Computed values

β-molybdenum digermanide / r²SCAN+rVV10 / work of adhesion to GaN(10−10) by r2SCAN+rVV10 1.96 J/m² / energy of the interface with GaN(10−10) by r2SCAN+rVV10 1.97 J/m² / wetting ratio with GaN(10−10) by r2SCAN+rVV10 0.53